Computed values

We ran r²SCAN+rVV10 on the (010) surface of orthorhombic SnBi3S6 (Cmc2_1) and found that its surface energy is 0.42 J/m^2. When orthorhombic IrV12Ge3 (Pmmm) is calculated with r2SCAN, the mass density is 7.97 g/cc, the formation energy ΔEcp relative to the most competing phases is 4 meV/atom, the energy of cohesion is 5.10 eV/atom and the DOS at EF is 1.06 per eV per atom. We ran RPBE on the (0001) surface of CrNb3S6 (P6322) and found that its RPBE molecular adsorption energy of CO2 is -0.25 eV. We ran r2SCAN on the (100) surface of cubic InY3O (Pm-3m) and found that its surface energy is 1.04 J/m^2. When Ni2SbAsO6 (P-1) is calculated with r²SCAN+U+rVV10, the atomic volume is 10.8 Å³ per atom. When Ba2CaWO6 (I4/m) is calculated with r2SCAN, the mass density is 6.66 g/cc, the formation energy ΔEcp relative to the most competing phases is -69 meV/atom and the energy of cohesion is 6.19 eV/atom. We ran HSE06 on rhombohedral BiSb3Te3 (R-3m) and found that its theoretical band gap is 0.00 eV. We ran HSE06 on Ca2Ti3O8 (C2/m) and found that its atomic volume is 12.3 Å³ per atom. We ran r2SCAN on the (11-2) surface of monoclinic Ti4CO5 (C2/m) and found that its work function φ is 3.50 eV. When a neutral vacant Lu site in cubic Sn2Lu2O7 (Fd-3m) is calculated with r2SCAN, the vacancy-induced Δμ_tot is 1 μB. When the (100) surface of monoclinic V3Ti3Ge5 (C2/m) is calculated with PET-MAD, on structures that it relaxed and DFT didn't (remark: on (100), with the saddle 0.34 eV below the gas), the dissociative adsorption barrier of gas-phase H2O (MLIP, on MLIP-relaxed structures) is 0.00 eV. When the (0001) surface of rhombohedral HfHS (R-3m) is calculated with r²SCAN+rVV10, the work function φ is 5.11 eV.